First-principles data

Calculations on CsCdP (P4/nmm, No. 129) with PBEsol yield a C13 of 12.85 GPa, a C33 of 24.61 GPa, a C44 of 12.74 GPa, a Poisson's ratio (Voigt–Reuss–Hill average) of 0.213, an aggregate compressional wave velocity V_P of 2.895 km s⁻¹ and a v_t (polycrystal) of 1.748 km s⁻¹.
With LDA, we obtain for InAl3Sb4 (R3m) a calculated energy band gap of 0.8 eV.